Simulation summary

C₂TaV [P-6, #174] by PBEsol (remark: doubtful: the average over energy may be far from the value at the Fermi level itself, and can even change the other way) → D(E) averaged from about 0.4 eV below to about 0.4 eV above E_F 0.531 states/eV per atom
AgCu₂In [P3m1, #156] by PBE+D3(BJ) (remark: doubtful) → D(E) averaged from about 0.4 eV below to about 0.4 eV above E_F 0.255 states/eV per atom
TaNb3V2C6 [C2/m] by PBEsol → D(E) averaged from about 0.4 eV below to about 0.4 eV above E_F 0.424 states/eV per atom
Co₅Ge₃Pd₃Si [P3m1, #156], on the lattice of Co5Ni3SiGe3 by PBEsol → D(E) averaged from about 0.4 eV below to about 0.4 eV above E_F 0.704 states/eV per atom, near-E_F spin polarization -8.01 %, maximum spin magnetic moment on a single atom 0.313 μ_B
Co₄RuSi₁₀ [Immm, #71], -1.5% biaxial strain in the (001) plane by PBE → D(E) averaged from about 0.4 eV below to about 0.4 eV above E_F 0.415 states/eV per atom, strain energy 5.054 meV atom⁻¹, average in-plane stress (tensile positive) -4.171 GPa
Pb7Ge3Sn4 [R3m], at 1.5 GPa by LAK → D(E) averaged from about 0.4 eV below to about 0.4 eV above E_F 0.174 states/eV per atom
Co₆Ge₆Ti [P6/mmm, #191], -3.6% biaxial strain in the (11-20) plane, other dimensions held by PBEsol → D(E) averaged from about 0.4 eV below to about 0.4 eV above E_F 0.682 states/eV per atom, average in-plane stress (tensile positive) -22.45 GPa
Co₂Ni₃Si₁₀ [I4/mmm, #139], -4.5% biaxial strain in the (001) plane by WC → D(E) averaged from about 0.4 eV below to about 0.4 eV above E_F 0.216 states/eV per atom
BrMn₂P [P-6m2, #187], on the lattice of Cu2PBr by PBE → D(E) averaged from about 0.4 eV below to about 0.4 eV above E_F 0.693 states/eV per atom, near-E_F spin polarization -42.01 %, maximum spin magnetic moment on a single atom 4.222 μ_B
CGe₅Si₆ [P3m1, #156], at 2 GPa by PW91 → D(E) averaged from about 0.4 eV below to about 0.4 eV above E_F 0.081 states/eV per atom
γ′-CFe₄, spins ferromagnetic by PBE → D(E) averaged from about 0.4 eV below to about 0.4 eV above E_F 0.996 states/eV per atom, near-E_F spin polarization -48.88 %, maximum spin magnetic moment on a single atom 3.025 μ_B
NiPtSi₂Ti₂ [Pmn2₁, #31], -1.5% biaxial strain in the (010) plane by BLYP → D(E) averaged from about 0.4 eV below to about 0.4 eV above E_F 0.529 states/eV per atom, strain energy 6.182 meV atom⁻¹, average in-plane stress (tensile positive) -4.539 GPa
AuCu3Sn4 [C2], +1% biaxial strain in the (001) plane by PBE+D3(BJ) → D(E) averaged from about 0.4 eV below to about 0.4 eV above E_F 0.336 states/eV per atom
In2AlP3 [P-3m1], P3m1 order with 33% unlike pairs by PBE → D(E) averaged from about 0.4 eV below to about 0.4 eV above E_F 0.410 states/eV per atom, configurational energy relative to the ordered P-3m1 structure containing 33% unlike pairs -1.608 meV atom⁻¹
HfSi₈TaTiV [Cm, #8], +2% uniaxial strain along [010], other dimensions held by PBEsol → D(E) averaged from about 0.4 eV below to about 0.4 eV above E_F 0.472 states/eV per atom, strain energy 4.647 meV atom⁻¹, uniaxial stress (tension positive) 5.066 GPa
L10 AuNi, spins alternating (110) planes by PBE (remark: doubtful) → D(E) averaged from about 0.4 eV below to about 0.4 eV above E_F 1.133 states/eV per atom
Mn3SnN [R-3m], +0.8% biaxial strain in the (0001) plane by PBE → D(E) averaged from about 0.4 eV below to about 0.4 eV above E_F 0.674 states/eV per atom, maximum spin magnetic moment on a single atom 2.364 μ_B, strain energy 1.140 meV atom⁻¹, average in-plane stress (tensile positive) 1.966 GPa; vs observed: unstrained Mn3SnN (T1 tetragonal (c/a > 1)): ordered moment = 3.5 μB (for Mn, Mn(III) site, approximate, preliminary data, neutron diffraction)
Al₉Co₂ [P2₁/c, #14] by PBE → D(E) averaged from about 0.4 eV below to about 0.4 eV above E_F 0.274 states/eV per atom
As₈B₅Sc₃ [Pm, #6] by r²SCAN → D(E) averaged from about 0.4 eV below to about 0.4 eV above E_F 0.218 states/eV per atom
Co₄NiSi₁₀ [R-3m, #166], +3% shear strain between [1-100] and [0001] by r²SCAN → D(E) averaged from about 0.4 eV below to about 0.4 eV above E_F 0.276 states/eV per atom, strain energy 2.728 meV atom⁻¹, shear stress component 2.301 GPa
CCrNTi [Cm, #8] by LDA → D(E) averaged from about 0.4 eV below to about 0.4 eV above E_F 0.557 states/eV per atom, maximum spin magnetic moment on a single atom 1.240 μ_B
Ge₂HfSi₆Ti₃ [P2, #3], +1.5% biaxial strain in the (001) plane by PBEsol → D(E) averaged from about 0.4 eV below to about 0.4 eV above E_F 0.370 states/eV per atom
IrMn₂Ni [C2/m, #12] by PBEsol → D(E) averaged from about 0.4 eV below to about 0.4 eV above E_F 1.144 states/eV per atom, maximum spin magnetic moment on a single atom 2.316 μ_B
HfTi2Mo3N6 [P3m1], +1.6% biaxial strain in the (0001) plane by PBEsol → D(E) averaged from about 0.4 eV below to about 0.4 eV above E_F 0.416 states/eV per atom, strain energy 8.950 meV atom⁻¹, average in-plane stress (tensile positive) 8.785 GPa
CoNb₃S₆ [P6₃22, #182], +3% biaxial strain in the (0001) plane by GFN1-xTB (tight binding) → D(E) averaged from about 0.4 eV below to about 0.4 eV above E_F 0.920 states/eV per atom, strain energy 11.77 meV atom⁻¹, average in-plane stress (tensile positive) 3.612 GPa
TaNb4VN6 [P-6] by LDA → D(E) averaged from about 0.4 eV below to about 0.4 eV above E_F 0.234 states/eV per atom
HfPd4Te5Se5 [P3m1] by vdW-DF-cx → D(E) averaged from about 0.4 eV below to about 0.4 eV above E_F 0.443 states/eV per atom
cobalt digermanide [Cmce, #64], +1% biaxial strain in the (001) plane, other dimensions held by PBEsol → D(E) averaged from about 0.4 eV below to about 0.4 eV above E_F 0.426 states/eV per atom, strain energy 2.925 meV atom⁻¹, average in-plane stress (tensile positive) 3.343 GPa
NbPt₃S₄Se₄ [P2/m, #10] by rev-vdW-DF2 → D(E) averaged from about 0.4 eV below to about 0.4 eV above E_F 0.340 states/eV per atom
AlBi₂Cu₁₂Zn [P-6m2, #187], -1.6% uniaxial strain along [11-20] by r²SCAN → D(E) averaged from about 0.4 eV below to about 0.4 eV above E_F 0.301 states/eV per atom
LaRu4P12 [Im-3], +1% uniaxial strain along [001] by WC → D(E) averaged from about 0.4 eV below to about 0.4 eV above E_F 0.219 states/eV per atom
LaYCo4Cu4As4 [Pm] by PBE → D(E) averaged from about 0.4 eV below to about 0.4 eV above E_F 0.776 states/eV per atom, near-E_F spin polarization -25.75 %, maximum spin magnetic moment on a single atom 0.827 μ_B